Computed values

At the r2SCAN level, TlPdSe2 (Cmcm) shows a ΔHf of -0.32 eV atom⁻¹.